DFT results

## Cu2CoO3 in P21/m
DFT (r2SCAN) results
largest spin moment on one atom: 2.650 μB

## Pb2GeSiO8 in Pmmm
SevenNet-l3i5 (machine-learned potential) results
shear modulus (Hill average): 73.66 GPa
Young's modulus (Hill average): 190.0 GPa
Poisson's ratio (Hill average): 0.290
longitudinal speed of sound in a polycrystal: 5.704 km/s
transverse speed of sound in a polycrystal: 3.103 km/s
elastic Debye temperature: 454.8 K